Calculated properties

At the r²SCAN + transition-state theory with r²SCAN vibrations level, the Ni adatom on Si-terminated fluorite NiSi2(311) (ideal cut, lowest-energy termination) (remark: this method missed its lab check on pure metals' adatoms; its lowest form is Ni on Si's site plus Si adatom; which defect holds an off-stoichiometry is unsure; a lower path may exist; a lower form of the defect may exist; this ideal face wouldn't be stable in equilibrium) shows a log10 [δ_sD_s (cm³/s)] across [0-11], 100 °C, stoichiometric compound of -45.4, a log10 [δ_sD_s (cm³/s)] across [0-11], 300 °C, stoichiometric compound of -32.8 and a log10 [δ_sD_s (cm³/s)] across [0-11], 400 °C, stoichiometric compound of -29.4.